{"compound": "Rh6FeCuGa8", "space_group": "I4/mmm", "method": "MACE-MPA-0 (machine-learned potential)", "formation energy [eV per atom]": -0.53}
{"compound": "monoclinic titanium platinum ruthenium silicide TiPtRu2Si4", "space_group": "#6", "method": "DFT-LDA", "density of states within about 0.2 eV of the Fermi level [states/eV per atom]": 0.314}
{"compound": "MnSe", "space_group": "P63mc", "method": "PBEsol+SOC", "remark": "not the ground state", "net magnetic moment [μB per atom]": 2.50}
{"compound": "Pb3Hg2S4Te", "space_group": "R3m", "system": "at 6 GPa", "method": "DFT-LDA", "density of states within about 0.2 eV of the Fermi level [states/eV per atom]": 0.123}